tetragonal Ga2NaKTe4 (#97), ε_[110] = +2%, uniaxial
functional: r2SCAN
energy relative to the unstrained cell: 1.309 meV/atom
uniaxial stress, positive in tension: 0.664 GPa

CuZr (Cm), +1.5% biaxial strain in the (001) plane, other dimensions held
functional: MACE-MPA-0 (machine-learned potential)
energy relative to the unstrained cell: 5.070 meV/atom
mean in-plane stress, positive in tension: 2.950 GPa

orthorhombic Ti2WHfO8 (#65), ε_[100] = -1%, uniaxial
functional: PBEsol
remark: doubtful
energy relative to the unstrained cell: 1.615 meV/atom
uniaxial stress, positive in tension: -4.712 GPa

Ba4BiSb (I4mm), -1.6% biaxial strain in the (001) plane
functional: PET-MAD-S 1.6 (machine-learned potential)
energy relative to the unstrained cell: 3.472 meV/atom
mean in-plane stress, positive in tension: -0.814 GPa

rhombohedral NbTi7C4 (#160), (10-10) biaxial strain, ε = -2.4%
functional: GFN1-xTB (tight binding)
energy relative to the unstrained cell: 14.29 meV/atom
mean in-plane stress, positive in tension: -8.796 GPa

hexagonal Al3ScC3 (#194), ε_[0001] = +1%, uniaxial
functional: CHGNet 0.3.0 (machine-learned potential)
energy relative to the unstrained cell: 0.613 meV/atom
uniaxial stress, positive in tension: 1.829 GPa

hexagonal WSSe (#187), biaxially strained by +4.5% in the (0001) plane, cell otherwise fixed
functional: PBE+D3(BJ)
energy relative to the unstrained cell: 56.64 meV/atom
mean in-plane stress, positive in tension: 10.17 GPa

Mg2CdZn2Te5 (Imm2), -1.5% biaxial strain in the (010) plane
functional: PET-MAD-S 1.6+D3(BJ) (machine-learned potential)
energy relative to the unstrained cell: 3.447 meV/atom
mean in-plane stress, positive in tension: -1.167 GPa

FeSi-type SnRh, +1% uniaxial deformation along [110], cell otherwise fixed
functional: PET-MAD-S 1.6 (machine-learned potential)
energy relative to the unstrained cell: 1.113 meV/atom
uniaxial stress, positive in tension: 2.017 GPa

Si2CGe (Cm), -2.4% biaxial strain in the (010) plane
functional: PBE
remark: doubtful
energy relative to the unstrained cell: 16.00 meV/atom

tetragonal AlGaIn2N4 (#82), (001) biaxial strain, ε = +1.5%
functional: PBEsol
energy relative to the unstrained cell: 3.238 meV/atom
mean in-plane stress, positive in tension: 2.696 GPa

LiCu3Al4O8 (C2), -1% biaxial strain in the (010) plane
functional: PBEsol
energy relative to the unstrained cell: 1.531 meV/atom
mean in-plane stress, positive in tension: -1.998 GPa

TiCrC2 (R-3m), -3.6% uniaxial strain along [0001], other dimensions held
functional: PET-OMat-S (machine-learned potential)
energy relative to the unstrained cell: 17.31 meV/atom
uniaxial stress, positive in tension: -16.85 GPa

Li2PtC2 (P-3m1), +1% uniaxial strain along [11-20]
functional: SevenNet-0 (machine-learned potential)
energy relative to the unstrained cell: 0.086 meV/atom
uniaxial stress, positive in tension: 0.204 GPa

rhombohedral CdGaInO4 (#160), +2.25% shear deformation between [1-100] and [11-20]
functional: PET-OMAD-S+D3(BJ) (machine-learned potential)
energy relative to the unstrained cell: 0.803 meV/atom
shear stress: 0.929 GPa

wurtzite AlN (P63mc), +2.4% uniaxial strain along [11-20]
functional: PET-OMAD-S (machine-learned potential)
energy relative to the unstrained cell: 5.533 meV/atom
uniaxial stress, positive in tension: 6.890 GPa

monoclinic In5AlAs6 (#8), ε_[010] = -1%, uniaxial
functional: MACE-MPA-0 (machine-learned potential)
energy relative to the unstrained cell: 0.566 meV/atom
uniaxial stress, positive in tension: -0.638 GPa

monoclinic Ge3SiO8 (#12), ε_[100] = +1.5%, uniaxial
functional: rigid-ion Morse (force field)
energy relative to the unstrained cell: 2.159 meV/atom
uniaxial stress, positive in tension: 5.002 GPa

monoclinic Zn3CdMg2O6 (#8), ε_[001] = -1.5%, uniaxial
functional: PBEsol
energy relative to the unstrained cell: 0.820 meV/atom
uniaxial stress, positive in tension: -1.425 GPa

zeta-Nb4C3, ε_[11-20] = -0.5%, uniaxial
functional: MEAM (force field)
remark: doubtful: the cells may differ in a second way, such as a distortion that only some of them made, so their differences needn't come from the stated change
energy relative to the unstrained cell: -0.106 meV/atom
uniaxial stress, positive in tension: -1.486 GPa

CuPt-ordered Ga2PAs, (0001) biaxial strain, ε = -1%
functional: PBEsol
energy relative to the unstrained cell: 2.613 meV/atom
mean in-plane stress, positive in tension: -1.849 GPa

rutile titanium dioxide, biaxially strained by +3% in the (001) plane, cell otherwise fixed
functional: PBE
energy relative to the unstrained cell: 22.27 meV/atom
mean in-plane stress, positive in tension: 10.30 GPa

tetragonal GaScN2 (#123), ε_[100] = -0.8%, uniaxial
functional: r2SCAN
energy relative to the unstrained cell: 0.865 meV/atom
uniaxial stress, positive in tension: -3.182 GPa

rhombohedral HfPdO3 (#148), ε_[0001] = +3%, uniaxial
functional: PET-OMAD-S (machine-learned potential)
energy relative to the unstrained cell: 3.159 meV/atom
uniaxial stress, positive in tension: 2.798 GPa